Hf2Zr2TiSe10 in P3m1, neutral V_Zr center (site 1 of 2), 45-atom supercell / HSE06+D3(BJ) / computed HOMO-LUMO energy gap ΔEHL 0.000 eV
rhombohedral MoS2, As_S center (site 1 of 2), x_As = 5.56% / DFT (LDA) / computed HOMO-LUMO energy gap ΔEHL 0.000 eV
Cd5S3Se2 in Immm, Bi_S center (site 1 of 2), 1/9 substitution / DFT-HSE06 / computed HOMO-LUMO energy gap ΔEHL 0.000 eV
InGa2Sb3 in Cc, Ti substituting for Ga (site 1 of 2), 1 in 12 / DFT-PBEsol (remark: doubtful: the moment doesn't fit the electron count, so bands are partly filled on this k-mesh) / computed HOMO-LUMO energy gap ΔEHL 0.000 eV
CaCr2Se4 in P2/m, neutral H interstitial, 28-atom cell / B3PW91 (remark: doubtful: the k-mesh, or the interpolation on it, may be too coarse) / computed HOMO-LUMO energy gap ΔEHL 0.000 eV
NaLiH2S2 in C2, I_S center, 1/8 substitution / DFT-HSE06 / computed HOMO-LUMO energy gap ΔEHL 0.000 eV
BaNiSe2O8 in R-3, Br_O center (3-fold site), 1/32 substitution / DD-RSH-CAM / computed HOMO-LUMO energy gap ΔEHL 3.234 eV / total spin magnetic moment of the cell 9 Bohr magnetons / highest spin moment of any atom 1.869 Bohr magnetons
Hf5S8Se2 in P3m1, N_S center (site 6 of 8), 1/24 substitution / HSE06+D3(BJ) / computed HOMO-LUMO energy gap ΔEHL 0.000 eV
Ba3VO6 in Cmc21, Cs_Ba center (7-fold site), x_Cs = 8.33% / DFT-HSE06 / computed HOMO-LUMO energy gap ΔEHL 0.282 eV / highest spin moment of any atom 0.633 Bohr magnetons
MgMoN2 in P63/mmc, Sn_Mg center, 1/8 substitution / DFT-HSE06 / computed HOMO-LUMO energy gap ΔEHL 0.000 eV
SnGe3Si3 in Cm, P_Si center (site 5 of 6), 1/18 substitution / DFT-HSE06 / computed HOMO-LUMO energy gap ΔEHL 0.000 eV
zircon LuVO4, Ir_V center, 1/6 substitution / DFT-HSE06 / computed HOMO-LUMO energy gap ΔEHL 2.045 eV